Mg4In3Ga [P4/mmm], (110) surface, 4.5 Å film by PET-OMAD-S (machine-learned potential) => E_surf 0.6 J m⁻²